Simulation summary

HSE06+D3 gives an atomically thin sheet of InSb<sub>5</sub>Se<sub>4</sub>Te<sub>5</sub> in Cm, monoclinic (1-layer-thick film) a computed VBM–CBM gap of 0.99 eV.